DFT results

amorphous form of InGaZnO4, O atom (bonded to 2 In, 1 Ga and 1 Zn; 3.26 Å from the defect) (the higher in shift of 2 such) at an O vacancy holding two H (charge +2; as one H on metal and a hydroxyl; the missing O was bonded to 1 Ga and 3 Zn; nearest metals Zn at 1.8 Å, Zn at 1.9 Å, Zn at 2.7 Å, Ga at 3.1 Å and In at 3.4 Å) by r2SCAN (remark: not checked against measurements; a learned potential made the glass; without the cell's charged background, about 0.2 eV higher per unit of positive charge; with the core hole its sign may differ) → initial-state ΔBE(O 1s) vs. the O mean in the defect-free film 0.56 eV, initial-state ΔBE(O 1s) vs. the same atom without the defect 0.04 eV